Computed values

vicinal 4H-SiC(0001) surface with bilayer steps and H termination, reaction SiHCl(g) + H* → SiH2Cl* (insertion in a surface bond) at a surface C atom at a step's edge, lateral cell area of 2.62 nm² by r2SCAN+rVV10 => length of the new Si-C bond in the product 1.90 Å, length of the new Si-H bond in the product 1.46 Å